r²SCAN ΔSCF predicts that a Pt atom (bonded to 1 H at 1.58 Å and 9 Pt at 2.68 to 3.08 Å; bonded to the added H; in the electrode's outer plane) at H on O's site (1.7 Å into the monoclinic HfO2(010) from the electrode's outer plane) in a stack of monoclinic-phase HfO₂(010) between two Pt(111) electrodes (remark: atoms' shifts narrowly missed their lab check; one small model of the interface) has a core-level Pt 4f binding-energy shift (relative to the mean line inside the electrode without the defect) of 0.72 eV.